Calculated properties

compound, space group, method, ⟨d⟩ from the Ru site to its 13 NNs [Å]
MnRuSi2, P21, r2SCAN meta-GGA, 2.683